Calculated properties

| compound | case | method | remark | result |
|---|---|---|---|---|
| alpha-quartz silica | P-for-O substitution (P_O), charge +1, C1 symmetry, atom: the defect's P, with 2 Si as neighbours | r2SCAN | the ground state's spin is unsure | single-atom (Einstein) wavenumber (stiffest axis, with all other atoms held) 430 cm-1; single-atom (Einstein) wavenumber (middle axis, with all other atoms held) 283 cm-1; single-atom (Einstein) wavenumber (softest axis, with all other atoms held) 142 cm-1 |
| clean (001)-oriented monoclinic HfO2 surface | surface O atom (bonded to 3 Hf; 2.7 Å below the adsorbate-free surface's top heavy atom) beside intact adsorbed Cl2, adsorbed at a surface density of 0.95 × 10¹⁴ per cm² | r²SCAN+rVV10 | the surface is metastable, as it has a lower form; partly dissociated, with a bond stretched by over 18%; at best metastable, as a reacted form is lower; a bond of the surface opens | shortest bond length O-Hf 2.02 Å; longest bond length O-Hf 2.22 Å |